Simulation summary

Ti$_{15}$Si$_{9}$C (P6$_{3}$mc) by DFT-r2SCAN => field gradient Vzz (C) -0.38 ×10²¹ V/m², field gradient's asymmetry (C) 0.00
nitrate of potash phase IV by DFT-HSE06 => calculated band gap 5.40 eV
Y$_{2}$Ni$_{3}$Si (R$\bar{3}$m) by DFT-r2SCAN => elastic constant (C11) 230 GPa, elastic constant (C12) 66.5 GPa, elastic constant (C13) 84.8 GPa, elastic constant (C33) 213 GPa, elastic constant (C44) 43.0 GPa, elastic constant (C14) -4.8 GPa
MnTiV$_{4}$O$_{12}$ (C2) by r2SCAN+U => energy above hull 58 meV/atom, density 3.33 g/cm³
Eu$_{2}$(AsO$_{4}$)(CO$_{3}$) (P$\bar{1}$) by DFT-r2SCAN => mean Bader basin volume (Eu) 16.2 Å³, mean Bader basin volume (C) 2.9 Å³, mean Bader basin volume (As) 7.7 Å³, mean Bader basin volume (O) 14.1 Å³
ZrVO$_{4}$ (I4$_{1}$md) by DFT-HSE06 => calculated least direct gap 2.23 eV
Ba$_{2}$NbO$_{3}$N (Immm) by DFT-r2SCAN => field gradient Vzz (Ba) -5.48 ×10²¹ V/m², field gradient's asymmetry (Ba) 0.83, quadrupole coupling size (Ba) 31.3 MHz, highest NQR line (Ba) 17.3 MHz, field gradient Vzz (Nb) -12.9 ×10²¹ V/m², field gradient's asymmetry (Nb) 0.73
Hf$_{6}$PdSn$_{2}$ (P$\bar{6}$2m) by DFT-r2SCAN => interband ε2 (0.5 eV) 46, interband ε2 (0.75 eV) 26, interband ε2 (1 eV) 21, interband ε2 (1.25 eV) 19, interband ε2 (1.5 eV) 26, interband ε2 (2 eV) 20
Hf$_{2}$Pd$_{2}$Sn (P4/mbm) by DFT-r2SCAN => states at the Fermi level 0.40 per eV per atom
Ca$_{2}$Pd$_{17}$ (R$\bar{3}$m) by DFT-r2SCAN => permittivity at 633 nm (ε1) -9.9, permittivity at 633 nm (ε2) 18
UBa₃NaS₆ (R3̄c, No. 167) by r2SCAN+rVV10 => nearest neighbours (U–S) 2.62 Å, nearest neighbours (Na–S) 2.95 Å, nearest neighbours (Ba–S) 3.18 Å
YHfCu (Cmcm) by DFT-r2SCAN => elastic constant (C44) 48.1 GPa, elastic constant (C55) 46.2 GPa, elastic constant (C66) 35.3 GPa
KH$_{2}$C$_{10}$O$_{8}$S$_{4}$ (P$\bar{1}$) by DFT-r2SCAN => quadrupole coupling size (H) 0.033 MHz, highest NQR line (H) 0.033 MHz
Ba$_{2}$ScGaS$_{5}$ (Cmc2$_{1}$) by r2SCAN+rVV10 => elastic constant (C44) 19.7 GPa, elastic constant (C55) 41.0 GPa, elastic constant (C66) 33.0 GPa
Pd2O3 (C2/m) by DFT-r2SCAN => bulk over shear modulus 2.92, longitudinal sound speed 5.88 km/s, transverse sound speed 2.85 km/s, mean sound speed 3.21 km/s, Debye temperature 425 K, minimum lattice thermal conductivity 1.3 W/(m K)
BaLa$_{7}$Mg$_{5}$Nb$_{3}$O$_{24}$ (Cm) by DFT-r2SCAN => electron effective mass 3.10 m_e
MnRh$_{4}$AuGa$_{2}$ (P4/mmm) by DFT-r2SCAN => magnetisation 0.56 T, spin polarisation at Fermi level -46 %
Nd$_{2}$Ni$_{2}$In (P4/mbm) by DFT-r2SCAN => volume 21.5 Å³/atom
Hg$_{3}$TaSe$_{2}$F$_{6}$ (C2/m) by r2SCAN+rVV10 shifted to the HSE06 gap => calculated onset above band gap 0.40 eV, onset of direct absorption at 10 per μm 0.97 eV, direct absorption at 589 nm 12 per μm, efficiency of an ideal solar cell 0.5 μm thick by direct absorption 8.1 %
TlGeClF$_{2}$ (P2$_{1}$/m) by r2SCAN+rVV10 => electron density of states mass 2.9 m_e, effective density of conduction states at 300 K 1.2e+20 per cm³, distance to the next conduction band 0.00 eV, hole mass 1.1 m_e, hole density of states mass 1.4 m_e, effective density of valence states at 300 K 4e+19 per cm³
B$_{2}$TeO$_{6}$ (P2$_{1}$/c) by DFT-r2SCAN => volume 13.7 Å³/atom
CaLaRhGe$_{2}$ (C2/m) by DFT-r2SCAN => electrons per atom (filled shells, Ge 4s) 1.4, band centre from the Fermi level (filled shells, Ge 4s) -8.41 eV, electrons per atom (filled shells, Ge 4p) 3.2, band centre from the Fermi level (filled shells, Ge 4p) -2.29 eV
C$_{15}$H$_{8}$F$_{3}$NO$_{2}$ (Cc) by r2SCAN+rVV10 => electron density of states mass 4.1 m_e, effective density of conduction states at 300 K 2.1e+20 per cm³, distance to the next conduction band 0.19 eV, hole mass 3.6 m_e, hole density of states mass 3.2 m_e, effective density of valence states at 300 K 1.4e+20 per cm³
V$_{6}$WRu (Amm2) by DFT-r2SCAN => nearest neighbours (V–V) 2.55 Å, nearest neighbours (V–Ru) 2.56 Å, nearest neighbours (V–W) 2.56 Å